| Formula | System | Theory | Remark | Result |
|---|---|---|---|---|
| a-In–Ga–Zn–O with cation ratio In:Ga:Zn = 3:1:1 | O atom (bonded to 3 In and 1 Ga; 2.71 Å from the defect) at an O vacancy with one H 2.7 Å away (charge -1; as H on metal; the missing O was bonded to 4 In; the metals nearest to the vacant site are In at 1.9 Å, In at 2.3 Å, In at 2.6 Å, In at 2.7 Å and In at 2.8 Å) | HSE06 on r2SCAN geometries | such values missed their lab check; a learned potential made the glass; it may ionize in a larger cell; metals trap two of the electrons, and in HSE06 such forms are almost never as stable as charge +1 | quadrupole coupling C_Q of ¹⁷O -3.11 MHz |
| amorphous In-Ga-Zn oxide (In:Ga:Zn = 2:1:3) | O atom (bonded to 1 Ga and 3 Zn; 2.23 Å from the defect) at an O vacancy (charge +2; the missing O was bonded to 1 In and 3 Zn; nearest metals Zn at 1.9 Å, Zn at 2.1 Å, In at 2.5 Å, Zn at 2.6 Å and Zn at 3.1 Å) | HSE06 on r2SCAN geometries | such values missed their lab check; a learned potential made the glass | quadrupole coupling C_Q of ¹⁷O -2.55 MHz |
| In-Ga-O in the amorphous phase (In:Ga at. ratio 1:2) | O atom (bonded to 3 Ga; 2.63 Å from the defect) at interstitial H (charge -1; as a hydroxyl; nearest metals Ga at 2.4 Å, Ga at 2.4 Å, Ga at 2.5 Å, In at 2.6 Å and Ga at 3.1 Å) | LAK on r2SCAN geometries | such values missed their lab check; a learned potential made the glass; metals trap two of the electrons, and in HSE06 such forms are almost never as stable as charge +1; includes a lasting rearrangement of the glass | quadrupole coupling C_Q of ¹⁷O 5.22 MHz |
| In-Zn-O in the amorphous phase (In:Zn at. ratio 1:3) | O atom (bonded to 2 In and 1 Zn; to 3 In and 1 Zn without the defect; 1.34 Å from the defect) at interstitial H (charge +1; as a hydroxyl; nearest metals Zn at 2.4 Å, Zn at 2.5 Å, In at 2.6 Å, In at 2.7 Å and In at 2.7 Å) | HSE06 on r2SCAN geometries | such values missed their lab check; a learned potential made the glass | quadrupole coupling C_Q of ¹⁷O 3.54 MHz |
| Ga-Zn-O in the amorphous phase (Ga:Zn at. ratio 5:1) | O atom (bonded to 2 Ga and 1 Zn; 3.00 Å from the defect) at an O vacancy holding one H (charge +1; as H on metal; the missing O was bonded to 3 Ga; nearest metals Ga at 1.8 Å, Ga at 2.1 Å, Ga at 2.9 Å, Ga at 3.1 Å and Ga at 3.7 Å) | r²SCAN | such values missed their lab check; a learned potential made the glass; includes a lasting rearrangement of the glass | quadrupole coupling C_Q of ¹⁷O 5.72 MHz; field-gradient asymmetry η 0.51 |
| a-In–Ga–Zn–O with cation ratio In:Ga:Zn = 1:2:1 | O atom (bonded to 1 In, 1 Ga and 1 Zn; 3.86 Å from the defect) at interstitial H (charge -1; as H on metal; nearest metals Ga at 1.6 Å, Ga at 2.7 Å, Zn at 2.7 Å, Zn at 3.0 Å and Zn at 3.3 Å) | r²SCAN | such values missed their lab check; a learned potential made the glass; usually not the lowest form at this charge | quadrupole coupling C_Q of ¹⁷O 4.99 MHz; field-gradient asymmetry η 0.47 |
| In-Zn-O in the amorphous phase (In:Zn at. ratio 2:1) | O atom (bonded to 3 In and 1 Zn at 2.10 to 2.27 Å), defect-free, quenched sample 6 | r2SCAN with semicore states | such values missed their lab check; a learned potential made the glass | quadrupole coupling C_Q of ¹⁷O 1.95 MHz |
| In-Ga-O in the amorphous phase (In:Ga at. ratio 1:5) | O atom (bonded to 1 In and 2 Ga; 3.25 Å from the defect) at an O vacancy holding one H (charge -1; as H on metal; the missing O was bonded to 1 In and 2 Ga; nearest metals Ga at 1.8 Å, In at 2.1 Å, Ga at 2.1 Å, Ga at 3.4 Å and Ga at 3.6 Å) | HSE06 on r2SCAN geometries | such values missed their lab check; a learned potential made the glass; metals trap two of the electrons, and in HSE06 such forms are almost never as stable as charge +1 | quadrupole coupling C_Q of ¹⁷O 4.73 MHz |
| amorphous In-Ga oxide (In:Ga = 2:1) | O atom (bonded to 3 In and 1 Ga at 1.91 to 2.30 Å), defect-free, quenched sample 6 | LAK on r2SCAN geometries | such values missed their lab check; a learned potential made the glass | quadrupole coupling C_Q of ¹⁷O -2.16 MHz |
| amorphous In-Ga-Zn oxide (In:Ga:Zn = 2:3:1) | O atom (bonded to 2 In and 1 Ga; 3.57 Å from the defect) at an O vacancy holding one H (charge -1; as H on metal; the missing O was bonded to 3 In; nearest metals In at 1.8 Å, In at 2.3 Å, In at 2.5 Å, Zn at 2.9 Å and Ga at 3.0 Å) | LAK on r2SCAN geometries | such values missed their lab check; a learned potential made the glass; metals trap two of the electrons, and in HSE06 such forms are almost never as stable as charge +1 | quadrupole coupling C_Q of ¹⁷O 4.09 MHz |
| a-InGaZnO<sub>4</sub> (cooling rate 270 K/ps) | O atom (bonded to 1 In, 1 Ga and 1 Zn; 2.16 Å from the defect) at an O vacancy with one H 2.1 Å away (charge -1; as H on metal; the missing O was bonded to 1 Ga and 3 Zn; the metals nearest to the vacant site are Ga at 1.7 Å, Zn at 1.8 Å, Zn at 2.0 Å, Zn at 2.6 Å and Zn at 2.7 Å) | r²SCAN | such values missed their lab check; a learned potential made the glass; it may ionize in a larger cell; metals trap two of the electrons, and in HSE06 such forms are almost never as stable as charge +1; includes a lasting rearrangement of the glass | quadrupole coupling C_Q of ¹⁷O 5.49 MHz; field-gradient asymmetry η 0.70 |
| a-In–Ga–Zn–O with cation ratio In:Ga:Zn = 1:4:1 | O atom (bonded to 1 In and 2 Ga; 2.83 Å from the defect) at an O vacancy (charge 0; the missing O was bonded to 3 Ga; nearest metals Ga at 1.4 Å, Ga at 1.7 Å, Ga at 2.4 Å, Ga at 3.5 Å and In at 3.6 Å) | LAK on r2SCAN geometries | such values missed their lab check; a learned potential made the glass | quadrupole coupling C_Q of ¹⁷O 4.16 MHz |
| a-In–Ga–Zn–O with cation ratio In:Ga:Zn = 10:1:1 | O atom (bonded to 4 In; to 3 In without the defect; 3.78 Å from the defect) at interstitial H (charge +1; as a hydroxyl; nearest metals In at 2.6 Å, In at 2.6 Å, Zn at 2.7 Å, In at 2.8 Å and In at 3.3 Å) | HSE06 on r2SCAN geometries | such values missed their lab check; a learned potential made the glass | quadrupole coupling C_Q of ¹⁷O 2.45 MHz |
| amorphous Ga-Zn oxide (Ga:Zn = 1:5) | O atom (bonded to 4 Zn; 3.05 Å from the defect) at an O vacancy holding two H (charge +2; as one H on metal and a hydroxyl; the missing O was bonded to 4 Zn; nearest metals Zn at 1.9 Å, Zn at 1.9 Å, Zn at 2.3 Å, Zn at 2.9 Å and Zn at 3.1 Å) | r²SCAN | such values missed their lab check; a learned potential made the glass | quadrupole coupling C_Q of ¹⁷O 2.07 MHz; field-gradient asymmetry η 0.84 |
| Ga-Zn-O in the amorphous phase (Ga:Zn at. ratio 1:2) | O atom (bonded to 1 Ga and 2 Zn at 1.87 to 2.03 Å), defect-free, quenched sample 4 | r2SCAN with semicore states | such values missed their lab check; a learned potential made the glass | quadrupole coupling C_Q of ¹⁷O 4.81 MHz |
| In-Zn-O in the amorphous phase (In:Zn at. ratio 1:2) | O atom (bonded to 2 In and 2 Zn at 1.90 to 2.32 Å), defect-free, quenched sample 7 | r2SCAN with semicore states | such values missed their lab check; a learned potential made the glass | quadrupole coupling C_Q of ¹⁷O -3.47 MHz |
| amorphous In-Ga-Zn oxide (In:Ga:Zn = 5:1:6) | O atom (bonded to 4 Zn; 2.50 Å from the defect) at an O vacancy holding two H (charge 0; as two H on metals; the missing O was bonded to 4 Zn; nearest metals Zn at 1.9 Å, Zn at 1.9 Å, Zn at 1.9 Å, Zn at 2.2 Å and Ga at 3.5 Å) | LAK on r2SCAN geometries | such values missed their lab check; a learned potential made the glass | quadrupole coupling C_Q of ¹⁷O 1.32 MHz |
| a-In–Ga–Zn–O with cation ratio In:Ga:Zn = 1:1:2 | O atom (bonded to 1 In and 3 Zn at 1.90 to 2.17 Å), defect-free, quenched sample 8 | r2SCAN with semicore states | such values missed their lab check; a learned potential made the glass | quadrupole coupling C_Q of ¹⁷O -0.79 MHz |
| a-In–Ga–Zn–O with cation ratio In:Ga:Zn = 3:1:2 | O atom (bonded to 2 In and 1 Zn; 3.45 Å from the defect) at an O vacancy with one H 4.0 Å away (charge -1; as H on metal; the missing O was bonded to 2 In and 2 Zn; the metals nearest to the vacant site are In at 1.3 Å, In at 1.7 Å, In at 2.8 Å, Zn at 3.8 Å and Ga at 3.8 Å) | HSE06 on r2SCAN geometries | such values missed their lab check; a learned potential made the glass; metals trap two of the electrons, and in HSE06 such forms are almost never as stable as charge +1 | quadrupole coupling C_Q of ¹⁷O 3.02 MHz |
| Ga-Zn-O in the amorphous phase (Ga:Zn at. ratio 2:1) | O atom (bonded to 2 Ga and 1 Zn at 1.79 to 1.97 Å), defect-free, quenched sample 7 | LAK on r2SCAN geometries | such values missed their lab check; a learned potential made the glass; the sign means little, as η is near 1 | quadrupole coupling C_Q of ¹⁷O 4.83 MHz |
| In-Zn-O in the amorphous phase (In:Zn at. ratio 1:1) | O atom (bonded to 1 In and 3 Zn at 1.92 to 2.16 Å), defect-free, quenched sample 6 | r2SCAN with semicore states | such values missed their lab check; a learned potential made the glass | quadrupole coupling C_Q of ¹⁷O -1.86 MHz |
| amorphous In-Ga-Zn oxide (In:Ga:Zn = 2:1:2) | O atom (bonded to 3 In and 1 Ga; 3.67 Å from the defect) at an O vacancy with one H 2.1 Å away (charge -1; as H on metal; the missing O was bonded to 3 In and 1 Zn; the metals nearest to the vacant site are Zn at 1.7 Å, In at 1.7 Å, In at 2.1 Å, In at 2.6 Å and Zn at 3.6 Å) | r²SCAN | such values missed their lab check; a learned potential made the glass; it may ionize in a larger cell; metals trap two of the electrons, and in HSE06 such forms are almost never as stable as charge +1 | quadrupole coupling C_Q of ¹⁷O -1.92 MHz; field-gradient asymmetry η 0.73 |
| amorphous In<sub>2</sub>O<sub>3</sub> | O atom (bonded to 3 In; 3.70 Å from the defect) at interstitial H (charge +1; as a hydroxyl; nearest metals In at 2.6 Å, In at 2.6 Å, In at 2.6 Å, In at 2.7 Å and In at 2.8 Å) | LAK on r2SCAN geometries | such values missed their lab check; a learned potential made the glass | quadrupole coupling C_Q of ¹⁷O 4.24 MHz |
| amorphous Ga-Zn oxide (Ga:Zn = 1:1) | O atom (bonded to 2 Ga and 1 Zn at 1.84 to 1.93 Å), defect-free, quenched sample 7 | r2SCAN with semicore states | such values missed their lab check; a learned potential made the glass | quadrupole coupling C_Q of ¹⁷O 4.49 MHz |
| In-Zn-O in the amorphous phase (In:Zn at. ratio 1:5) | O atom (bonded to 2 In and 2 Zn; 2.96 Å from the defect) at interstitial H (charge +1; as a hydroxyl; nearest metals Zn at 2.2 Å, Zn at 2.3 Å, Zn at 2.4 Å, Zn at 2.5 Å and Zn at 2.6 Å) | r²SCAN | such values missed their lab check; a learned potential made the glass | quadrupole coupling C_Q of ¹⁷O 2.16 MHz; field-gradient asymmetry η 0.88 |
| In-Ga-O in the amorphous phase (In:Ga at. ratio 3:1) | O atom (bonded to 4 In; 2.99 Å from the defect) at interstitial H (charge +1; as a hydroxyl; nearest metals In at 2.4 Å, In at 2.6 Å, Ga at 2.8 Å, In at 2.8 Å and In at 3.0 Å) | HSE06 on r2SCAN geometries | such values missed their lab check; a learned potential made the glass; includes a lasting rearrangement of the glass | quadrupole coupling C_Q of ¹⁷O 2.02 MHz |
| a-In–Ga–Zn–O with cation ratio In:Ga:Zn = 1:3:6 | O atom (bonded to 1 Ga and 2 Zn; 3.74 Å from the defect) at interstitial H (charge +1; as a hydroxyl; nearest metals Zn at 2.4 Å, Zn at 2.4 Å, Zn at 2.6 Å, Ga at 2.8 Å and Zn at 2.8 Å) | LAK on r2SCAN geometries | such values missed their lab check; a learned potential made the glass; includes a lasting rearrangement of the glass; the sign means little, as η is near 1 | quadrupole coupling C_Q of ¹⁷O -3.67 MHz |
| In-Ga-O in the amorphous phase (In:Ga at. ratio 1:1) | O atom (bonded to 2 In and 2 Ga; 2.23 Å from the defect) at an O vacancy (charge +2; the missing O was bonded to 1 In and 2 Ga; nearest metals In at 2.2 Å, Ga at 2.4 Å, Ga at 2.8 Å, In at 2.9 Å and In at 3.4 Å) | HSE06 on r2SCAN geometries | such values missed their lab check; a learned potential made the glass; includes a lasting rearrangement of the glass | quadrupole coupling C_Q of ¹⁷O -2.71 MHz |
| amorphous Ga2O3 | O atom (bonded to 3 Ga; 2.65 Å from the defect) at an O vacancy holding two H (charge 0; as two H on metals; the missing O was bonded to 3 Ga; nearest metals Ga at 1.9 Å, Ga at 2.2 Å, Ga at 2.6 Å, Ga at 2.7 Å and Ga at 2.9 Å) | LAK on r2SCAN geometries | such values missed their lab check; a learned potential made the glass | quadrupole coupling C_Q of ¹⁷O 4.20 MHz |
| In-Zn-O in the amorphous phase (In:Zn at. ratio 5:1) | O atom (bonded to 3 In; 1.57 Å from the defect) at interstitial H (charge +1; as a hydroxyl; nearest metals In at 2.6 Å, In at 2.7 Å, In at 2.8 Å, In at 2.9 Å and In at 3.0 Å) | LAK on r2SCAN geometries | such values missed their lab check; a learned potential made the glass | quadrupole coupling C_Q of ¹⁷O 2.98 MHz |